ZrGeSb (space group P4/nmm, #129) by r²SCAN => smallest germanium–germanium separation d_min 2.71 Å, Zr–Ge nearest-neighbor distance 2.89 Å, Zr–Sb nearest-neighbor distance 2.96 Å
VSbSe (space group C2/m, #12) by r²SCAN+rVV10 => V–Se nearest-neighbor distance 2.43 Å, V–Sb nearest-neighbor distance 2.80 Å
ZnPd2Y3 (space group P4/mmm, #123) by r²SCAN => Y–Pd nearest-neighbor distance 3.03 Å, Y–Zn nearest-neighbor distance 3.07 Å
C7H5O2I (space group P2_1, #4) by r²SCAN+rVV10 => H–O nearest-neighbor distance 1.00 Å, C–H nearest-neighbor distance 1.08 Å, C–O nearest-neighbor distance 1.25 Å, smallest carbon–carbon separation d_min 1.37 Å, C–I nearest-neighbor distance 2.12 Å
Pd9Y2Ca (space group P4/mmm, #123) by r²SCAN => Y–Pd nearest-neighbor distance 2.87 Å, smallest palladium–palladium separation d_min 2.88 Å, Ca–Pd nearest-neighbor distance 2.90 Å
Cr4BeCuSe8 (space group F-43m, #216) by r²SCAN => Be–Se nearest-neighbor distance 2.29 Å, Cu–Se nearest-neighbor distance 2.36 Å, Cr–Se nearest-neighbor distance 2.50 Å
MnAgAtO6 (space group P312, #149) by r²SCAN => Mn–O nearest-neighbor distance 1.90 Å, At–O nearest-neighbor distance 2.04 Å, Ag–O nearest-neighbor distance 2.36 Å
Rh2TaCa (space group P4/mmm, #123) by r²SCAN => Ta–Rh nearest-neighbor distance 2.67 Å, Ca–Rh nearest-neighbor distance 3.14 Å
GaFe2Y6 (space group Immm, #71) by r²SCAN => smallest iron–iron separation d_min 2.19 Å, Y–Fe nearest-neighbor distance 2.85 Å, Y–Ga nearest-neighbor distance 3.05 Å
ZnPt2Y4 (space group R-3m, #166) by r²SCAN => Y–Pt nearest-neighbor distance 2.95 Å, Y–Zn nearest-neighbor distance 3.03 Å
RuV3Hf2 (space group R-3m, #166) by r²SCAN => V–Ru nearest-neighbor distance 2.56 Å, Hf–V nearest-neighbor distance 2.99 Å
RhPd2Al3 (space group P4/mmm) by r²SCAN => Rh–Al nearest-neighbor distance 2.59 Å, Pd–Al nearest-neighbor distance 2.63 Å